Calculated properties

HSE06 gives Sn5PbS2Se2Te2 (space group Amm2) a mean Sn–neighbor distance (6 nearest neighbors) of 3.076 Å.
vdW-DF2 gives the La-Sc-Pd-Ga compound LaScPd$_{2}$Ga$_{2}$ (space group P$\bar{3}$m1, trigonal) a theoretical band gap of 0.00 eV.
HSE06 predicts that MgMoN2 (space group P63/mmc) has a theoretical band gap of 1.22 eV.
PBEsol gives the Sc-Ti-In-Al compound ScTiInAl (space group I4/mmm, tetragonal) (remark: without LO-TO splitting) an ω$_{max}$(Γ) of 307 cm⁻¹.